Computed values

crystal	space group	system	functional	result
In1 Li1 O4 Pb1	Imma	-	r2SCAN+rVV10	modulus of rigidity 51 GPa; Young's modulus 130 GPa
Rh1 Si2 Zr1	Pnma	(211) face	DFT (r2SCAN)	specific surface energy 1.5 J/m^2